Relaxed structures from a DFT study of these cases:
- N on O's site with added H near the interface of amorphous Al2O3 on amorphous InGa3Zn2O8
- N on O's site near the interface of amorphous Al2O3 on amorphous InGa3Zn2O8

They can include metastable forms and reference structures, such as a clean host or a free molecule. Learned potentials proposed many of the starting structures, and made any amorphous part.

A periodic cell (Al52Ga30HIn10NO157Zn20, charge +4, net moment 2 μB), relaxed in r2SCAN:
271
Lattice="11 0 0 0 11 0 0 0 25.3497" pbc="T T T"
Ga 8.292 3.879 0.233
O 7.78 9.377 0.228
O 0.255 9.901 0.278
In 2.488 3.897 0.42
Zn 7.298 0.289 0.638
Zn 3.575 0.714 0.727
O 5.552 7.159 0.652
Ga 9.53 9.132 0.893
Ga 5.509 5.222 1.003
Ga 3.439 7.316 1.002
O 8.88 5.468 1.096
O 5.767 3.215 1.215
O 3.649 5.447 1.169
In 10.929 6.204 1.218
O 1.503 7.722 1.193
O 9.014 2.833 1.582
O 0.359 1.013 1.733
O 2.958 2.317 1.728
Zn 10.957 2.895 1.666
Zn 1.448 9.665 1.868
O 3.264 10.2 1.869
O 8.949 10.546 2.148
O 6.237 0.419 2.297
O 9.815 7.811 2.277
O 0.709 4.515 2.356
Ga 6.03 2.187 2.676
Zn 8.223 6.458 2.666
O 5.975 5.542 2.844
O 3.926 7.801 2.795
Ga 10.268 0.417 3.086
O 7.208 8.019 3.134
Zn 8.742 3.784 3.179
Ga 5.586 7.31 3.448
Ga 2.809 2.062 3.509
In 7.296 10.032 3.49
O 0.358 9.866 3.556
Ga 3.87 9.973 3.556
O 7.3 2.648 3.931
O 4.624 2.667 3.921
O 0.879 6.767 3.929
Ga 10.636 8.12 3.899
Zn 4.737 4.71 4.022
Ga 1.178 4.866 4.101
O 8.762 5.339 4.221
O 10.031 1.865 4.254
Zn 2.732 7.174 4.287
O 2.945 0.461 4.36
O 5.44 9.712 4.483
O 1.708 2.998 4.622
O 3.038 5.265 4.774
O 2.958 8.932 5.024
Zn 1.522 10.291 5.038
O 8.598 10.76 4.996
Ga 8.309 1.621 5.115
O 5.158 7.128 5.301
Ga 5.413 2.563 5.616
O 10.046 8.189 5.601
Zn 10.859 2.838 5.808
O 5.862 4.346 5.792
O 0.464 4.766 5.871
O 6.601 1.238 5.994
Ga 4.579 8.791 5.99
In 7.902 5.024 6.085
O 8.794 2.926 6.451
Zn 10.834 6.551 6.507
In 2.403 4.072 6.556
In 9.16 9.673 6.739
Zn 4.854 5.883 6.777
O 1.093 10.621 6.833
O 3.995 2.436 6.869
O 4.46 10.473 6.994
Zn 2.53 0.909 7.088
Ga 6.254 10.912 7.198
O 1.417 7.388 7.291
O 7.14 9.324 7.275
O 1.212 2.467 7.417
O 9.231 5.912 7.353
O 6.506 5.95 7.835
O 4.382 8.039 7.824
Ga 1.045 9.081 7.825
O 3.38 5.247 8.021
O 9.296 0.347 8.114
In 8.314 2.185 8.381
O 10.285 8.913 8.418
O 6.318 1.197 8.621
Ga 4.655 2.039 8.618
Zn 2.73 7.079 8.672
Ga 4.02 9.819 8.737
In 6.369 7.923 8.775
O 3.385 0.794 9.008
Zn 9.344 5.114 9.03
Ga 0.719 2.66 9.175
O 2.273 9.405 9.192
Ga 6.194 4.905 9.32
O 10.011 3.234 9.353
O 7.692 3.934 9.538
O 4.914 3.525 9.594
O 5.563 9.673 9.738
Ga 9.827 0.026 9.884
O 1.759 4.01 9.939
Ga 9.706 7.982 9.891
Ga 3.516 4.684 9.974
O 7.958 7.453 9.976
O 5.013 6.153 10.089
O 0.462 1.042 10.236
O 10.262 6.273 10.326
Zn 2.258 0.056 10.447
Zn 6.497 0.232 10.506
O 8.375 1.112 10.494
O 2.193 6.989 10.631
O 9.99 9.517 10.957
In 0.885 5.414 11.248
In 8.835 2.995 11.318
N 2.508 1.809 11.741
Zn 8.085 6.564 11.759
O 3.588 4.899 11.893
Ga 4.648 6.47 11.924
O 2.923 10.008 11.87
Ga 2.263 8.324 11.983
O 5.569 0.746 12.066
O 10.773 3.346 12.142
Ga 0.541 1.632 12.209
O 8.284 4.72 12.243
O 6.283 7.01 12.442
O 3.365 2.021 12.594
O 10.393 0.434 12.92
Ga 10.028 9.412 12.9
O 3.654 7.582 12.989
O 8.636 8.075 12.981
O 0.667 8.332 13.027
Zn 4.479 10.246 13.018
O 0.602 5.562 13.275
Ga 6.281 1.769 13.367
O 8.149 2.078 13.53
O 6.074 3.599 13.533
Zn 4.218 4.106 13.53
Ga 6.911 8.22 13.693
H 2.14 2.586 13.832
Al 7.819 4.116 13.835
O 1.18 2.428 13.937
Al 0.054 4.016 13.925
O 6.302 9.951 13.9
Al 0.694 7.033 14.263
Ga 9.343 0.816 14.614
O 9.459 4.04 14.691
O 3.459 9.415 14.725
O 9.613 9.939 14.669
O 7.465 5.602 14.816
O 4.229 5.707 14.925
Al 3.8 7.597 14.899
O 5.453 1.334 15.05
O 3.316 3.384 15.23
O 2.129 6.802 15.197
O 5.807 7.593 15.165
O 10.361 7.158 15.379
Al 6.29 10.807 15.45
O 0.9 4.197 15.608
Al 5.849 5.763 15.636
Al 2.586 5.069 15.687
Al 2.28 10.245 15.65
Al 1.253 2.382 15.831
Al 8.805 6.371 15.752
O 7.905 0.365 15.922
O 2.251 0.95 15.93
O 10.433 1.883 15.861
Al 9.982 8.863 16.035
Al 4.734 2.666 16.069
O 0.74 9.497 16.106
O 8.298 8.078 16.161
Al 9.609 3.452 16.444
O 5.775 4.078 16.428
O 5.678 9.703 16.652
Al 6.642 8.143 16.776
O 8.001 2.801 17.041
O 8.924 5.1 17.001
O 3.942 7.66 17.001
O 6.613 6.296 17.256
Al 7.222 4.376 17.428
O 2.872 10.16 17.419
Al 7.926 1.122 17.527
O 2.566 5.191 17.468
O 4.329 1.915 17.6
Al 4.316 9.238 17.648
O 1.538 2.53 17.703
Al 2.702 1.047 17.88
Al 1.085 9.536 17.867
Al 2.808 6.831 18.08
O 10.222 9.063 18.14
O 10.345 3.418 18.166
Al 1.229 4.289 18.33
O 1.432 7.897 18.326
O 6.532 0.508 18.393
O 9.406 0.765 18.444
O 6.855 8.459 18.532
O 0.962 0.186 18.553
Al 10.935 1.759 18.55
O 0.154 5.682 18.553
Al 9.489 5.005 18.951
Al 7.268 6.745 18.994
Al 10.761 7.364 19.01
O 7.515 4.711 19.142
O 9.017 6.803 19.107
Al 5.168 1.492 19.195
O 4.616 9.297 19.412
Al 9.513 10.236 19.365
O 3.402 0.873 19.593
Al 6.438 9.93 19.587
O 3.518 6.697 19.689
O 1.944 4.199 20.025
O 0.525 1.877 20.233
O 6.014 2.774 20.177
O 5.994 6.363 20.166
O 8.056 10.186 20.276
Al 1.057 0.138 20.483
O 5.604 0.328 20.62
Al 6.169 4.586 20.563
Al 4.897 7.729 20.562
O 2.156 9.72 20.556
O 9.852 4.663 20.67
O 0.184 7.445 20.722
Al 3.836 10.467 20.709
Al 3 5.437 20.802
O 10.531 10.283 20.763
Al 1.369 3.004 21.233
O 6.262 8.774 21.225
O 4.406 4.517 21.371
Al 1.746 8.135 21.523
Al 6.624 1.638 21.561
Al 0.104 5.773 21.578
O 3.658 8.218 21.806
O 8.304 2.321 21.945
O 1.88 6.243 21.895
Al 7.644 9.612 21.916
O 7.225 4.827 22.044
Al 8.888 4.164 22.089
O 2.732 2.404 22.233
O 1.052 0.395 22.276
O 0.522 3.992 22.384
O 3.918 10.902 22.523
Al 10.662 10.184 22.6
Al 4.174 3.33 22.664
O 9.125 9.049 22.724
O 7.035 0.102 22.769
O 9.829 5.935 22.834
O 5.648 2.384 22.868
O 0.864 8.823 23.027
Al 2.508 0.811 23.072
O 5.041 6.398 23.285
Al 6.597 5.746 23.427
Al 4.225 7.894 23.441
Al 9.294 7.442 23.537
Al 5.395 10.81 23.535
Al 8.723 1.701 23.57
O 10.033 0.529 23.903
O 9.313 3.561 23.899
O 7.599 7.118 23.974
O 5.457 9.103 24.024
Al 0.078 3.983 24.055
O 4.06 3.439 24.428
O 2.936 8.021 24.63
O 2.154 0.54 24.736
Al 5.728 2.593 24.774
O 6.65 4.579 24.812
Al 1.101 8.39 24.776
O 7.54 1.952 24.884
O 5.208 0.81 24.989
O 0.927 5.186 24.999
O 10.3 7.715 24.975
Al 6.607 8.181 25.029
O 0.598 2.619 25.062
Al 0.441 0.759 25.24

A periodic cell (Al52Ga30HIn10NO157Zn20, charge +4, net moment 2 μB), relaxed in r2SCAN:
271
Lattice="11 0 0 0 11 0 0 0 25.3497" pbc="T T T"
Ga 8.301 3.87 0.219
O 7.782 9.385 0.226
O 0.268 9.91 0.283
In 2.498 3.891 0.394
Zn 7.258 0.288 0.617
Zn 3.586 0.719 0.72
O 5.574 7.154 0.655
Ga 9.534 9.146 0.883
Ga 5.519 5.218 0.991
Ga 3.441 7.302 0.993
O 8.874 5.466 1.083
O 5.772 3.213 1.208
O 3.658 5.437 1.153
In 10.921 6.21 1.2
O 1.506 7.721 1.19
O 9.023 2.832 1.577
Zn 10.964 2.916 1.644
O 0.369 1.034 1.72
O 2.961 2.324 1.725
Zn 1.46 9.649 1.87
O 3.257 10.244 1.91
O 8.95 10.544 2.159
O 6.224 0.423 2.295
O 9.801 7.814 2.259
O 0.689 4.536 2.356
Zn 8.215 6.463 2.649
Ga 6.018 2.191 2.675
O 5.964 5.529 2.842
O 3.917 7.788 2.778
Ga 10.276 0.434 3.059
O 7.194 8.016 3.141
Zn 8.728 3.784 3.164
Ga 5.572 7.298 3.429
Ga 2.781 2.077 3.505
O 0.346 9.868 3.542
In 7.287 10.03 3.475
Ga 3.861 10.037 3.595
O 7.291 2.646 3.928
O 4.606 2.67 3.918
O 0.849 6.786 3.941
Ga 10.599 8.133 3.888
Zn 4.694 4.716 3.998
Ga 1.147 4.883 4.103
O 8.75 5.338 4.204
O 10.016 1.829 4.272
Zn 2.707 7.191 4.254
O 2.909 0.5 4.415
O 5.434 9.75 4.502
O 1.681 3.02 4.612
O 3.013 5.282 4.774
O 2.949 8.946 5.001
Zn 1.484 10.273 5.035
O 8.502 10.751 5.048
Ga 8.287 1.617 5.118
O 5.151 7.133 5.291
Ga 5.373 2.587 5.622
O 9.981 8.203 5.579
Zn 10.829 2.84 5.811
O 5.835 4.364 5.782
O 0.426 4.777 5.869
O 6.58 1.299 6.045
Ga 4.568 8.785 5.973
In 7.872 5.017 6.056
O 8.776 2.926 6.446
Zn 10.777 6.566 6.476
In 2.364 4.091 6.56
Zn 4.827 5.882 6.764
In 9.062 9.642 6.763
O 1.075 10.618 6.83
O 3.957 2.444 6.87
Zn 2.495 0.938 7.007
O 4.408 10.492 6.958
O 1.377 7.4 7.24
Ga 6.201 10.931 7.176
O 9.171 5.932 7.328
O 7.042 9.33 7.35
O 1.179 2.473 7.398
O 4.309 8.059 7.812
Ga 0.973 9.076 7.805
O 6.448 5.971 7.859
O 3.354 5.248 8.022
O 9.254 0.321 8.145
In 8.271 2.164 8.371
O 10.223 8.847 8.367
Ga 4.581 2.033 8.63
Zn 2.659 7.039 8.619
O 6.239 1.158 8.653
Ga 3.911 9.836 8.654
In 6.25 7.913 8.851
O 3.308 0.779 9.002
Zn 9.29 5.095 8.983
Ga 0.688 2.63 9.167
O 2.182 9.384 9.204
O 9.98 3.236 9.303
Ga 6.139 4.882 9.311
O 7.647 3.916 9.508
O 4.85 3.528 9.582
Ga 9.797 0.078 9.932
Ga 9.641 8.011 9.883
O 5.337 9.646 9.851
O 1.762 3.929 9.976
Ga 3.469 4.71 10.038
O 7.883 7.564 10.017
O 5.01 6.144 10.145
O 0.437 1.058 10.244
O 10.155 6.279 10.308
Zn 2.152 0.011 10.421
Zn 6.416 0.25 10.511
O 8.314 1.126 10.499
O 2.167 6.802 10.583
O 10.02 9.532 10.939
H 4.083 9.5 11.011
In 0.719 5.296 11.213
In 8.79 3.006 11.313
O 3.301 9.698 11.606
Zn 8.106 6.583 11.755
O 3.691 4.776 11.945
Ga 2.31 8.098 11.945
N 2.44 1.265 12.043
O 10.728 3.433 12.038
Ga 4.752 6.328 12.028
O 5.569 0.769 12.114
O 8.201 4.728 12.229
Ga 0.521 1.736 12.374
O 6.324 7.055 12.467
O 10.307 0.479 12.89
Ga 10.042 9.457 12.892
O 3.162 1.14 13.026
O 3.651 7.429 13.01
O 8.687 8.092 12.978
O 0.766 8.393 12.99
O 0.601 5.623 13.247
Zn 4.533 10.344 13.207
Ga 6.301 1.805 13.401
O 8.151 2.161 13.546
O 6.02 3.62 13.594
Zn 4.104 4.005 13.63
Ga 6.974 8.227 13.745
Al 7.811 4.122 13.846
O 1.072 2.596 13.906
O 6.389 9.968 13.948
Al 0.087 4.078 13.955
Al 0.727 7.077 14.247
Ga 9.419 0.849 14.661
O 9.473 4.133 14.697
O 3.464 9.411 14.657
O 9.674 9.956 14.677
O 7.455 5.609 14.823
Al 3.819 7.576 14.911
O 4.221 5.685 14.975
O 5.489 1.33 15.082
O 2.139 6.841 15.215
O 5.799 7.588 15.167
O 3.284 3.369 15.338
O 10.385 7.178 15.352
Al 6.366 10.827 15.496
Al 2.308 10.25 15.631
Al 1.432 2.465 15.669
O 0.905 4.286 15.662
Al 2.578 5.113 15.734
Al 5.851 5.753 15.659
Al 8.847 6.346 15.71
O 7.972 0.386 15.944
O 2.281 0.945 15.9
O 10.474 1.905 15.898
Al 10.004 8.861 16.037
Al 4.763 2.667 16.102
O 8.302 8.066 16.11
O 0.783 9.475 16.085
Al 9.681 3.483 16.439
O 5.8 4.075 16.458
O 5.707 9.704 16.652
Al 6.661 8.132 16.775
O 8.053 2.83 17.039
O 8.955 5.129 17.011
O 3.958 7.678 17.006
O 6.62 6.301 17.269
Al 7.263 4.389 17.431
O 2.907 10.166 17.393
Al 7.977 1.16 17.542
O 2.602 5.222 17.504
O 4.36 1.902 17.61
O 1.589 2.549 17.666
Al 4.346 9.252 17.652
Al 1.114 9.544 17.841
Al 2.717 1.062 17.855
Al 2.832 6.858 18.104
O 10.237 9.075 18.107
O 10.393 3.448 18.169
Al 1.247 4.295 18.31
O 1.457 7.923 18.349
O 6.573 0.525 18.387
O 9.449 0.787 18.448
O 0.998 0.187 18.524
Al 10.994 1.774 18.475
O 6.89 8.469 18.527
O 0.185 5.707 18.558
Al 9.524 5.023 18.947
Al 7.295 6.753 18.999
Al 10.785 7.381 19.016
O 7.542 4.725 19.147
O 9.042 6.822 19.12
Al 5.19 1.494 19.194
Al 9.543 10.254 19.348
O 4.647 9.306 19.413
O 3.421 0.872 19.587
Al 6.471 9.94 19.579
O 3.545 6.718 19.706
O 1.961 4.215 20.02
O 0.561 1.882 20.188
O 6.034 2.783 20.174
O 6.022 6.377 20.174
O 8.088 10.198 20.269
Al 1.085 0.151 20.456
O 5.633 0.335 20.616
Al 6.193 4.595 20.555
Al 4.924 7.741 20.57
O 2.181 9.729 20.559
O 9.872 4.676 20.67
O 0.206 7.455 20.731
O 10.566 10.28 20.742
Al 3.857 10.475 20.702
Al 3.019 5.443 20.799
Al 1.385 3.006 21.208
O 6.291 8.786 21.226
O 4.431 4.527 21.368
Al 1.771 8.145 21.52
Al 6.645 1.647 21.55
Al 0.13 5.777 21.573
O 3.683 8.233 21.812
O 8.324 2.322 21.936
O 1.905 6.251 21.898
Al 7.675 9.623 21.906
O 7.245 4.828 22.042
Al 8.907 4.161 22.078
O 2.75 2.409 22.216
O 1.065 0.413 22.257
O 0.542 3.989 22.372
O 3.938 10.913 22.517
Al 4.192 3.329 22.647
Al 10.689 10.192 22.579
O 9.152 9.055 22.715
O 7.064 0.11 22.771
O 9.863 5.935 22.842
O 5.665 2.381 22.861
O 0.89 8.839 23.026
Al 2.522 0.82 23.056
O 5.06 6.407 23.296
Al 6.614 5.749 23.421
Al 4.239 7.902 23.443
Al 9.314 7.446 23.524
Al 5.415 10.814 23.523
Al 8.732 1.692 23.56
O 10.052 0.532 23.895
O 9.326 3.56 23.892
Al 0.088 3.994 24.037
O 7.62 7.121 23.966
O 5.47 9.11 24.027
O 4.073 3.434 24.414
O 2.949 8.028 24.635
O 2.17 0.546 24.724
Al 5.742 2.6 24.762
O 6.656 4.573 24.801
Al 1.111 8.4 24.771
O 7.553 1.958 24.878
O 5.229 0.808 24.988
O 0.615 2.63 25.049
O 0.935 5.191 24.994
O 10.311 7.728 24.967
Al 6.62 8.178 25.021
Al 0.455 0.766 25.228

A periodic cell (Al52Ga30HIn10NO157Zn20, charge +4, net moment 2 μB), relaxed in r2SCAN:
271
Lattice="11 0 0 0 11 0 0 0 25.3497" pbc="T T T"
Ga 8.29 3.861 0.223
O 7.777 9.369 0.227
O 0.265 9.898 0.29
In 2.486 3.879 0.409
Zn 7.277 0.275 0.628
Zn 3.58 0.715 0.726
O 5.565 7.15 0.665
Ga 9.528 9.133 0.885
Ga 5.515 5.213 0.989
Ga 3.434 7.287 0.997
O 8.862 5.46 1.083
O 5.767 3.206 1.214
O 3.652 5.426 1.163
In 10.907 6.198 1.19
O 1.5 7.712 1.195
O 9.001 2.827 1.591
O 0.351 1.023 1.729
O 2.957 2.313 1.744
Zn 10.948 2.903 1.66
Zn 1.458 9.634 1.875
O 3.213 10.324 2.01
O 8.942 10.537 2.145
O 6.236 0.416 2.302
O 9.799 7.799 2.267
O 0.672 4.534 2.358
Ga 6.029 2.182 2.674
Zn 8.202 6.45 2.652
O 5.978 5.535 2.836
O 3.914 7.806 2.777
Ga 10.259 0.419 3.071
Zn 8.732 3.777 3.183
O 7.197 8.014 3.158
Ga 5.568 7.304 3.424
Ga 2.803 2.049 3.521
O 0.337 9.854 3.546
In 7.29 10.027 3.491
Ga 3.853 10.053 3.665
O 4.623 2.652 3.929
Ga 10.603 8.107 3.889
O 7.278 2.645 3.959
Zn 4.737 4.704 4.007
O 0.88 6.787 3.955
Ga 1.16 4.891 4.094
O 10.027 1.864 4.247
O 8.765 5.339 4.211
Zn 2.74 7.19 4.273
O 5.441 9.753 4.528
O 2.903 0.519 4.551
O 1.696 3.025 4.586
O 3.043 5.272 4.753
O 2.959 8.945 5.041
O 8.6 10.752 4.99
Ga 8.32 1.611 5.123
Zn 1.439 10.214 5.056
O 5.138 7.128 5.288
Ga 5.473 2.58 5.604
O 10.028 8.188 5.597
Zn 10.862 2.848 5.789
O 5.862 4.375 5.787
O 0.485 4.771 5.885
O 6.625 1.238 6.032
Ga 4.593 8.781 6.013
In 7.905 5.026 6.075
O 8.796 2.929 6.444
In 2.455 4.04 6.483
Zn 10.832 6.556 6.505
In 9.136 9.662 6.741
Zn 2.664 0.854 6.84
Zn 4.846 5.906 6.798
O 4.036 2.453 6.853
O 1.108 10.624 6.851
O 4.443 10.478 7.006
Ga 6.244 10.913 7.23
O 1.259 2.426 7.333
O 9.222 5.916 7.347
O 1.394 7.408 7.297
O 7.115 9.313 7.271
O 4.394 8.031 7.831
O 6.487 5.948 7.863
Ga 1.026 9.101 7.85
O 3.319 5.262 8.044
O 9.272 0.332 8.108
In 8.286 2.166 8.374
O 10.263 8.92 8.433
O 6.289 1.205 8.64
Ga 4.616 2.039 8.631
Zn 2.712 7.149 8.684
In 6.371 7.926 8.802
Ga 4.004 9.855 8.769
O 3.363 0.78 9.01
Ga 0.635 2.402 9.037
H 1.523 4.606 8.967
Zn 9.358 5.071 9.006
O 2.281 9.344 9.213
O 10.027 3.183 9.259
Ga 6.231 4.894 9.35
O 7.719 3.914 9.545
O 4.9 3.543 9.578
O 1.699 4.045 9.745
O 5.575 9.688 9.724
Ga 9.705 7.95 9.896
Ga 9.807 10.988 9.891
Ga 3.585 4.782 9.999
O 7.961 7.405 9.987
O 0.464 0.941 10.17
O 5.046 6.127 10.163
O 10.323 6.245 10.241
Zn 2.248 0.061 10.495
Zn 6.493 0.244 10.527
O 8.371 1.103 10.484
O 2.19 6.899 10.637
O 9.963 9.484 10.969
In 8.861 2.967 11.343
In 0.827 5.386 11.339
N 2.484 1.823 11.755
Zn 8.061 6.56 11.793
O 2.982 9.95 11.83
O 3.53 4.845 11.9
O 10.818 3.452 12.008
Ga 4.657 6.395 12.027
Ga 2.274 8.286 11.977
O 5.564 0.751 12.082
O 8.254 4.71 12.229
Ga 0.581 1.738 12.399
O 6.275 7.024 12.472
O 3.35 1.996 12.604
O 10.355 0.486 12.886
Ga 10.025 9.421 12.907
O 3.618 7.521 13.013
O 8.642 8.066 12.999
O 0.678 8.345 13.026
Zn 4.491 10.243 13.036
O 0.588 5.606 13.343
Ga 6.268 1.8 13.369
O 8.133 2.14 13.505
O 6.002 3.625 13.534
Zn 4.064 3.948 13.554
Ga 6.926 8.22 13.735
Al 7.801 4.11 13.832
O 6.317 9.95 13.908
O 1.056 2.563 13.956
Al 0.078 4.049 14.003
Al 0.705 7.081 14.31
Ga 9.408 0.848 14.655
O 9.451 4.059 14.696
O 3.472 9.409 14.708
O 9.641 9.958 14.669
O 7.454 5.601 14.811
O 4.204 5.683 14.924
Al 3.803 7.592 14.918
O 5.462 1.343 15.055
O 5.781 7.579 15.169
O 3.265 3.373 15.341
O 2.132 6.844 15.253
O 10.356 7.179 15.405
Al 6.31 10.818 15.452
Al 5.833 5.742 15.627
Al 2.297 10.246 15.637
Al 1.432 2.458 15.707
O 0.889 4.27 15.7
Al 2.579 5.104 15.733
Al 8.803 6.369 15.747
O 7.922 0.382 15.915
O 2.29 0.941 15.908
O 10.45 1.874 15.93
Al 9.973 8.876 16.048
Al 4.74 2.663 16.093
O 8.271 8.088 16.124
O 0.756 9.488 16.086
Al 9.651 3.456 16.448
O 5.783 4.071 16.432
O 5.688 9.71 16.648
Al 6.626 8.131 16.776
O 8.022 2.813 17.049
O 8.935 5.109 17.005
O 3.966 7.667 17.025
O 6.614 6.29 17.25
Al 7.238 4.38 17.423
O 2.883 10.157 17.41
Al 7.947 1.134 17.525
O 2.599 5.212 17.507
O 4.353 1.898 17.61
O 1.576 2.535 17.678
Al 4.33 9.252 17.654
Al 1.095 9.537 17.842
Al 2.709 1.052 17.863
Al 2.82 6.851 18.103
O 10.219 9.067 18.111
O 10.371 3.433 18.175
Al 1.233 4.287 18.303
O 1.44 7.913 18.342
O 6.555 0.508 18.398
O 9.42 0.769 18.442
O 0.975 0.176 18.533
Al 10.968 1.758 18.476
O 6.855 8.455 18.53
O 0.169 5.694 18.556
Al 9.506 5.01 18.943
Al 7.273 6.74 18.991
Al 10.768 7.369 19.009
O 7.516 4.718 19.142
O 9.023 6.81 19.106
Al 5.18 1.487 19.197
O 4.627 9.305 19.419
Al 9.524 10.244 19.352
O 3.411 0.869 19.592
Al 6.452 9.932 19.582
O 3.523 6.713 19.712
O 1.944 4.205 20.021
O 0.538 1.871 20.192
O 6.018 2.776 20.181
O 6.002 6.368 20.174
O 8.071 10.179 20.273
Al 1.065 0.143 20.461
O 5.619 0.329 20.626
Al 6.177 4.588 20.556
Al 4.904 7.735 20.566
O 2.166 9.724 20.567
O 9.85 4.672 20.669
O 0.189 7.447 20.726
O 10.545 10.273 20.75
Al 3.842 10.472 20.707
Al 3.001 5.434 20.801
Al 1.368 2.996 21.207
O 6.27 8.777 21.235
O 4.413 4.521 21.376
Al 1.756 8.134 21.518
Al 6.63 1.641 21.555
Al 0.111 5.768 21.569
O 3.666 8.218 21.817
O 8.31 2.315 21.943
O 1.884 6.24 21.901
Al 7.657 9.612 21.91
O 7.231 4.819 22.043
Al 8.895 4.152 22.082
O 2.732 2.402 22.224
O 1.048 0.404 22.266
O 0.518 3.974 22.372
O 3.924 10.905 22.525
Al 10.674 10.181 22.584
Al 4.176 3.321 22.655
O 9.136 9.046 22.721
O 7.054 0.102 22.778
O 9.848 5.927 22.843
O 5.65 2.372 22.869
O 0.875 8.827 23.029
Al 2.507 0.811 23.063
O 5.044 6.397 23.317
Al 6.601 5.739 23.422
Al 4.228 7.896 23.445
Al 9.3 7.437 23.526
Al 5.403 10.807 23.528
Al 8.718 1.68 23.564
O 10.039 0.521 23.907
O 9.315 3.551 23.901
Al 0.079 3.98 24.04
O 7.607 7.11 23.968
O 5.459 9.103 24.031
O 4.059 3.421 24.424
O 2.943 8.029 24.644
O 2.161 0.535 24.735
Al 5.73 2.587 24.768
O 6.645 4.564 24.805
Al 1.103 8.393 24.773
O 7.542 1.946 24.885
O 5.216 0.797 24.996
O 0.931 5.18 24.992
O 10.302 7.718 24.97
Al 6.609 8.168 25.022
O 0.606 2.62 25.061
Al 0.444 0.756 25.238
